Simulation summary

| Formula | Symmetry | Method | Remark | Highest zone-center phonon [cm⁻¹] |
|---|---|---|---|---|
| rhombohedral Rb2AuBr | R-3m | r²SCAN | without LO-TO splitting | 90 |